DFT results

crystal & case & method & remark & E$_{seg}$ from atomic layer 5 to a surface-layer site carrying an adatom (negative if favourable) [eV] & E$_{seg}$ from atomic layer 5 to a 3-fold surface-layer site (negative if favourable) [eV] & segregation energy, E(atomic layer 3) − E(atomic layer 5) [eV] \\
\hline
clean (2×2)-reconstructed AlN(000-1) with aluminum adatoms & neutral As atom on N's site, surface cell area 1.00 nm² & rev-vdW-DF2//r²SCAN+rVV10 & r2SCAN+rVV10 missed its lab check & -3.26 & -2.63 & -1.83 \\